Computed values

Task: estimate the DFT-r2SCAN result for Ti2PdPt3 [Cmmm].
Answer: formation enthalpy -0.89 eV per atom

Task: estimate the DFT-r2SCAN result for Ca2AuZn3Ge4 [No. 115].
Answer: gold 5d occupation number per atom 9.7, occupied Au 5d band center relative to the Fermi level -5.17 eV, zinc 3d occupation number per atom 9.9, occupied Zn 3d band center relative to the Fermi level -7.79 eV, germanium 4s occupation number per atom 1.7 and occupied Ge 4s band center relative to the Fermi level -8.62 eV